Compound  Symmetry  Method  Remark  Net magnetic moment [μB per atom]
Cu8HgHo8Pb7  Fmm2, No. 42  DFT-r2SCAN  4f moments left out  0.00
Lu2MgTe4  Fd-3m  DFT-r2SCAN  -  0.00
MoAl2  C2/c  DFT-r2SCAN  -  0.00
Zr2TaC3  Pnma  DFT-r2SCAN  -  0.00
C2CoLu  Amm2, No. 38  DFT-r2SCAN  -  0.00
Cu8Mn7O16Y  P-1, No. 2  r2SCAN+U  the magnetic order is undecided  0.12
SrCaB5O9Cl·H2O  P1, No. 1  DFT-HSE06  -  0.00
AsKO4Zn  I-4, No. 82  r2SCAN+rVV10  -  0.00
zincblende AlAs  F-43m, No. 216  r2SCAN+D4  -  0.00
Y3ZrO6  R-3  DFT-r2SCAN  -  0.00
Ag16S16Sn7Te8W  Fmm2, No. 42  r2SCANh  -  0.00
TlTbTe4  P4/nbm  DFT-r2SCAN  4f moments left out  0.00